ZrPdGe (space group Pnma) by r2SCAN meta-GGA => shear elastic modulus 83 GPa, Young's modulus 212 GPa
TaVW (space group P4/nmm) by r2SCAN meta-GGA => shear elastic modulus 50 GPa, Young's modulus 139 GPa
CuTaO3 (space group C2/m) by r2SCAN+U => shear elastic modulus 31 GPa, Young's modulus 80 GPa
SrAg2SiS4 (space group I222) by r2SCAN meta-GGA => shear elastic modulus 20 GPa, Young's modulus 52 GPa
CaCd2Se3 (space group Imm2) by r2SCAN+rVV10 => shear elastic modulus 8 GPa, Young's modulus 23 GPa
TaCuGe (space group Pnma) by r2SCAN meta-GGA => shear elastic modulus 83 GPa, Young's modulus 218 GPa
Hf2ZrC2 (space group R-3m) by r2SCAN meta-GGA => shear elastic modulus 71 GPa, Young's modulus 186 GPa
La3Ti4O12 (space group Amm2) by r2SCAN+rVV10 => shear elastic modulus 94 GPa, Young's modulus 242 GPa
BaMg2(AsO4)2 (space group R-3) by r2SCAN meta-GGA => shear elastic modulus 47 GPa, Young's modulus 114 GPa
ordered Sr0.5Ca0.5O2 (space group C2) by r2SCAN meta-GGA => shear elastic modulus 39 GPa, Young's modulus 102 GPa
Pd7InGa2 (space group I4/mmm) by r2SCAN+rVV10 => shear elastic modulus 47 GPa, Young's modulus 128 GPa
PaVO5 (space group Pbcm) by r2SCAN+U => shear elastic modulus 66 GPa, Young's modulus 174 GPa
CsPrHgTe3 (space group Cmcm) by r2SCAN+rVV10 => shear elastic modulus 13 GPa, Young's modulus 32 GPa
ScCu2Si2 (space group I4/mmm) by r2SCAN meta-GGA => shear elastic modulus 74 GPa, Young's modulus 188 GPa
HfNbP (space group P-62m) by r2SCAN meta-GGA => shear elastic modulus 84 GPa, Young's modulus 218 GPa
BiInO4 (space group P2/c) by r2SCAN meta-GGA => shear elastic modulus 59 GPa, Young's modulus 156 GPa